Computed values

[HISS] oxygen interstitial in low-density a-InGaZnO4 with a density of 4.75 g cm⁻³, site with a peroxide configuration at q = 0, O–Ga and O–Zn bonds of 1.91 and 2.03 Å on one O and 1.89 and 2.20 Å on the other, respectively (remark: a learned potential made the glass; not checked against measurements, and a related check on crystals missed; a single hole may be bound too weakly; one site in one model; a lower form of another sort isn't counted): effective correlation energy U = -1.24 eV